Calculated properties

## zirconium nickel phosphide Zr$_5$Ni$_4$P$_4$ (I4/m)
r2SCAN results
L*: 74
a*: 2
colour coordinate b*: 5
CIE 1976 a,b chroma: 6

## Hf12Al3Sn (P4/mmm)
r2SCAN results
L*: 81
a*: -1
colour coordinate b*: 3
CIE 1976 a,b chroma: 4

## intermetallic La$_2$Ni$_2$Cu (P4/mbm)
r2SCAN results
L*: 82
a*: 1
colour coordinate b*: 3
CIE 1976 a,b chroma: 3

## intermetallic Sc$_4$Pt$_2$Cu (R$\bar{3}$m)
r2SCAN results
L*: 69
a*: 10
colour coordinate b*: 11
CIE 1976 a,b chroma: 15